First-principles data

## TiCr2S4 in C2/m, no. 12
r2SCAN meta-GGA results
bulk modulus B0: 83 GPa

## RuVTi2 in P4/mmm, no. 123
r2SCAN meta-GGA results
volume per atom: 15.1 A^3/atom

## TlFrCl3 in Fm-3m, no. 225
r2SCAN+rVV10 results
avg. Bader charge (Fr): 0.90 e
avg. Bader charge (Tl): 1.07 e
avg. Bader charge (Cl): -0.66 e

## C10H6Cl3NO2S in P-1
r2SCAN+rVV10 results
avg. Bader charge (C): 0.30 e
avg. Bader charge (H): 0.05 e
avg. Bader charge (O): -1.18 e
avg. Bader charge (N): -1.37 e
avg. Bader charge (S): 0.95 e
avg. Bader charge (Cl): -0.18 e